First-principles data

Q: What does r2SCAN give for the (01-12) surface of Ti3Bi2 (R-3m)?
A: The surface energy is 1.00 J/m².

Task: estimate the r2SCAN+rVV10 result for the (123) surface of Tl2Cu2SnTe4 (Ibam).
Answer: surface energy 0.36 J/m²

Q: What does r2SCAN+rVV10 give for GaLa3O(1 0 0) (Pm-3m, cubic)?
A: The surface energy is 1.01 J/m².

Task: estimate the r2SCAN result for the (112) surface of La4CoSn8 (Pmm2).
Answer: surface energy 0.83 J/m²

Q: What does r2SCAN give for the (114) surface of Sr2Pd2Pt2P3 (I-4m2)?
A: The surface energy is 0.91 J/m².

Q: What does r2SCAN give for Zn9Pt2Nd(2 1 0) (I41/amd, tetragonal)?
A: The surface energy is 1.19 J/m².

Q: What does r2SCAN give for Pt4Ba3As4(0 1 3) (Immm, orthorhombic)?
A: The surface energy is 0.70 J/m².

Q: What does PBEsol give for IrIn8Bi8Sr7Ba8O48(1 -1 1) (P1, triclinic)?
A: The surface energy is 0.82 J/m².

Task: estimate the r2SCAN result for FeAg18N6Se5O18(0001) (P3, trigonal).
Answer: surface energy 0.47 J/m²

Q: What does r2SCAN give for Lu2Se(10-13) (P63/mmc, hexagonal)?
A: The surface energy is 0.92 J/m².

Task: estimate the r2SCAN result for RuHg3Mg8S12(0 1 0) (P1, triclinic).
Answer: surface energy 0.61 J/m²

Q: What does r2SCAN+rVV10 give for In5As3S3(0 0 1) (Cm, monoclinic) (remark: may be polar)?
A: The surface energy is 0.72 J/m².

Task: estimate the r2SCAN result for Sc2Ge2O7(3 3 1) (Fd-3m, cubic) (remark: may be polar).
Answer: surface energy 1.60 J/m²

Q: What does r2SCAN+rVV10 give for GdBr2Cl(0 0 1) (C2/m, monoclinic)?
A: The surface energy is 0.08 J/m².

Task: estimate the r2SCAN result for AlRuSc(1 0 5) (I4mm, tetragonal).
Answer: surface energy 1.82 J/m²

Task: estimate the r2SCAN result for InCu5La(1 2 0) (Pnnm, orthorhombic).
Answer: surface energy 1.36 J/m²